HfZr4Ti2N7 [R3m], C_N center (site 2 of 7), 14.3% C substitution; r²SCAN; cell length a 3.191 Å; lattice constant c 54.39 Å; average distance from the dopant site to its 6 nearest neighbors 2.279 Å; relative change in volume per atom 1.295 %
CdAl4SbAs3Se [Pm]; MACE-MPA-0 (machine-learned potential); CdAl4As4Se–CdAl4Sb4Se mixing energy (R3m endmembers as reference) 10.33 meV/atom
ordered Hg0.6Zn0.4Te [Imm2]; Stillinger-Weber (force field); average volume per atom 31.5 Å³/atom
TiRuNiAl [F-43m], Ti_Ni^× center, 32-atom supercell, elemental reference states; HSE (remark: doubtful: it includes the strain energy of another functional's geometry); ΔEf 0.63 eV